Computed values

Within MACE-MPA-0 (machine-learned potential), PtPd3Ge4 (Pm, No. 6) (-3% equibiaxial strain in (001), other strain components zero) is found to have a strain energy E_s of 27.98 meV atom⁻¹ and a mean in-plane stress (negative in compression) of -9.846 GPa.